marcasite-type OsP2 [Pnnm] (temperature: 300, grain: 50) was studied in DFT (r2SCAN), where its four-phonon contribution to the total scattering rate of heat-carrying phonons at 300 K (BTE, r2SCAN) equals 1 %, its phonon mean free path at 50% cumulative lattice thermal conductivity at 300 K (BTE, r2SCAN) equals 172.8 nm and its bulk-normalised phonon thermal conductivity κph/κph,bulk at grain size d = 50 nm and T = 300 K (r2SCAN) equals 32 %.

tetragonal silver gallium disulfide (temperature: 300) was studied in DFT (r2SCAN), where its four-phonon contribution to the total scattering rate of heat-carrying phonons at 300 K (BTE, r2SCAN) equals 31 % and its phonon mean free path at 50% cumulative lattice thermal conductivity at 300 K (BTE, r2SCAN) equals 15.1 nm.

Within r2SCAN+rVV10, rhombohedral potassium mercury arsenide K4HgAs2 [R-3m] (temperature: 300) is found to have a four-phonon contribution to the total scattering rate of heat-carrying phonons at 300 K (BTE, r2SCAN) of 10 % and a phonon mean free path at 50% cumulative lattice thermal conductivity at 300 K (BTE, r2SCAN) of 21.3 nm.

trigonal La2PtGeI2 [P3m1] (temperature: 300) was studied in r2SCAN+D4, where its four-phonon contribution to the total scattering rate of heat-carrying phonons at 300 K (BTE, r2SCAN) equals 7 % and its phonon mean free path at 50% cumulative lattice thermal conductivity at 300 K (BTE, r2SCAN) equals 37.6 nm.

monoclinic tin(IV) oxide [C2/m] (temperature: 300) was studied in DFT (r2SCAN), where its four-phonon contribution to the total scattering rate of heat-carrying phonons at 300 K (BTE, r2SCAN) equals 4 % and its phonon mean free path at 50% cumulative lattice thermal conductivity at 300 K (BTE, r2SCAN) equals 95.3 nm.

Within DFT (r2SCAN), rhombohedral rhodium(III) fluoride [R-3c] (temperature: 300) is found to have a four-phonon contribution to the total scattering rate of heat-carrying phonons at 300 K (BTE, r2SCAN) of 10 % and a phonon mean free path at 50% cumulative lattice thermal conductivity at 300 K (BTE, r2SCAN) of 65.2 nm.

Within DFT (r2SCAN), trigonal CeZrN2Se [P3m1] (temperature: 300) is found to have a four-phonon contribution to the total scattering rate of heat-carrying phonons at 300 K (BTE, r2SCAN) of 6 % and a phonon mean free path at 50% cumulative lattice thermal conductivity at 300 K (BTE, r2SCAN) of 36.6 nm.

Within DFT (r2SCAN), monoclinic lead uranium oxide Pb2UO5 [C2/c] (temperature: 300) is found to have a four-phonon contribution to the total scattering rate of heat-carrying phonons at 300 K (BTE, r2SCAN) of 12 % and a phonon mean free path at 50% cumulative lattice thermal conductivity at 300 K (BTE, r2SCAN) of 4.9 nm.

β-PtO2 [Pnnm] (temperature: 300) was studied in DFT (r2SCAN), where its four-phonon contribution to the total scattering rate of heat-carrying phonons at 300 K (BTE, r2SCAN) equals 3 % and its phonon mean free path at 50% cumulative lattice thermal conductivity at 300 K (BTE, r2SCAN) equals 154.1 nm.

Within DFT (r2SCAN), tetragonal lead palladium fluoride PbPdF4 [I4/mcm] (temperature: 300) is found to have a four-phonon contribution to the total scattering rate of heat-carrying phonons at 300 K (BTE, r2SCAN) of 14 % and a phonon mean free path at 50% cumulative lattice thermal conductivity at 300 K (BTE, r2SCAN) of 12.0 nm.

CaZr2I4Cl2 [P-3m1] (temperature: 300) was studied in r2SCAN+rVV10, where its four-phonon contribution to the total scattering rate of heat-carrying phonons at 300 K (BTE, r2SCAN) equals 8 % and its phonon mean free path at 50% cumulative lattice thermal conductivity at 300 K (BTE, r2SCAN) equals 43.4 nm.

Within DFT (r2SCAN), hexagonal CuTh2PN2 [P6_3/mmc] (temperature: 300) is found to have a four-phonon contribution to the total scattering rate of heat-carrying phonons at 300 K (BTE, r2SCAN) of 6 % and a phonon mean free path at 50% cumulative lattice thermal conductivity at 300 K (BTE, r2SCAN) of 45.8 nm.

Within DFT (r2SCAN), double perovskite Sr2CaUO6 is found to have a four-phonon contribution to the total scattering rate of heat-carrying phonons at 300 K (BTE, r2SCAN) of 13 %.

Within DFT (r2SCAN), In2Se3 [Imm2] (temperature: 300) is found to have a four-phonon contribution to the total scattering rate of heat-carrying phonons at 300 K (BTE, r2SCAN) of 30 % and a phonon mean free path at 50% cumulative lattice thermal conductivity at 300 K (BTE, r2SCAN) of 16.9 nm.

half-Heusler titanium nickel stannide [F-43m] (temperature: 300) was studied in DFT (r2SCAN), where its four-phonon contribution to the total scattering rate of heat-carrying phonons at 300 K (BTE, r2SCAN) equals 3 %, its phonon mean free path at 50% cumulative lattice thermal conductivity at 300 K (BTE, r2SCAN) equals 103.2 nm and its lattice thermal conductivity enhancement on isotopic purification at 300 K (r2SCAN) equals 5.7 %.

Be2TiO4 [P21212] (temperature: 300) was studied in DFT (r2SCAN), where its four-phonon contribution to the total scattering rate of heat-carrying phonons at 300 K (BTE, r2SCAN) equals 4 % and its phonon mean free path at 50% cumulative lattice thermal conductivity at 300 K (BTE, r2SCAN) equals 41.5 nm.

high-temperature lanthanum orthoborate (temperature: 300) was studied in DFT (r2SCAN), where its four-phonon contribution to the total scattering rate of heat-carrying phonons at 300 K (BTE, r2SCAN) equals 19 % and its phonon mean free path at 50% cumulative lattice thermal conductivity at 300 K (BTE, r2SCAN) equals 10.2 nm.

Within DFT (r2SCAN), tetragonal cesium lanthanum sulfide CsLaS6 [P4/nbm] (temperature: 300) is found to have a four-phonon contribution to the total scattering rate of heat-carrying phonons at 300 K (BTE, r2SCAN) of 21 % and a phonon mean free path at 50% cumulative lattice thermal conductivity at 300 K (BTE, r2SCAN) of 5.5 nm.

xenotime-type lanthanum(III) phosphate (temperature: 300) was studied in DFT (r2SCAN), where its four-phonon contribution to the total scattering rate of heat-carrying phonons at 300 K (BTE, r2SCAN) equals 7 % and its phonon mean free path at 50% cumulative lattice thermal conductivity at 300 K (BTE, r2SCAN) equals 44.6 nm.

tetragonal cesium uranium oxide Cs4UO5 [I4] (temperature: 300) was studied in DFT (r2SCAN), where its four-phonon contribution to the total scattering rate of heat-carrying phonons at 300 K (BTE, r2SCAN) equals 14 %.

Within DFT (r2SCAN), orthorhombic lanthanum gold oxide LaAuO3 [Pnma] (temperature: 300) is found to have a four-phonon contribution to the total scattering rate of heat-carrying phonons at 300 K (BTE, r2SCAN) of 8 % and a phonon mean free path at 50% cumulative lattice thermal conductivity at 300 K (BTE, r2SCAN) of 13.0 nm.

RaV2N4 [I4/mmm] (temperature: 300) was studied in DFT (r2SCAN), where its four-phonon contribution to the total scattering rate of heat-carrying phonons at 300 K (BTE, r2SCAN) equals 12 % and its phonon mean free path at 50% cumulative lattice thermal conductivity at 300 K (BTE, r2SCAN) equals 5.0 nm.

Within DFT (r2SCAN), LaRhO3 [Pnma] (temperature: 300) is found to have a four-phonon contribution to the total scattering rate of heat-carrying phonons at 300 K (BTE, r2SCAN) of 7 % and a phonon mean free path at 50% cumulative lattice thermal conductivity at 300 K (BTE, r2SCAN) of 31.2 nm.

Within DFT (r2SCAN), tetragonal lead(II) tellurite [P4_1] (temperature: 300) is found to have a four-phonon contribution to the total scattering rate of heat-carrying phonons at 300 K (BTE, r2SCAN) of 23 % and a phonon mean free path at 50% cumulative lattice thermal conductivity at 300 K (BTE, r2SCAN) of 6.6 nm.